Calculated properties

rev-vdW-DF2 gives an ordered monolayer of the carboxylic acid C13H10O2 (R-COOH → RCOO* + ½ H2, R = biphenyl-4-yl) on unmodified tantalum (110) (5.21 molecules per square nanometre, with 2 in the computational cell) (remark: a carboxylate has bent over, and binds through its carbon too) an average number of bonds anchoring the adsorbate to the surface of 7.5 per molecule, an average O–Ta bond length (molecule–surface) of 2.25 Å and an average C–Ta bond length (molecule–surface) of 2.44 Å.